Simulation summary

Crystal, Space group, System, Functional, Energy relative to the unstrained cell [meV/atom], "Mean in-plane stress, positive in tension [GPa]"
HfSnS2Se2, P3m1, "+2% biaxial strain in the (0001) plane, other dimensions held", optB88-vdW, 8.560, 2.634